ordered Hf0.5Ti0.5NbO4 [Cmm2], uniaxial strain ∥ [001]: +3%
functional: LDA
calculated band gap: 0.00 eV

tin(IV) sulfide (SnS2) [Fd-3m]
functional: r²SCAN+D3(BJ)
formation energy: -0.60 eV/atom
measured: SnS2 (hexagonal, P-3m1): formation enthalpy -153.6 kJ/mol, or -0.5307 eV/atom (298.15 K)